Simulation summary

When gaseous NbHEt4⁻ (doublet, anion of: tetraethylhydridoniobium) is calculated with ωB97X-D3(BJ), the lowest Hirshfeld spin population on one ethyl ligand is 0.04 and the highest Hirshfeld spin population on one ethyl ligand is 0.07.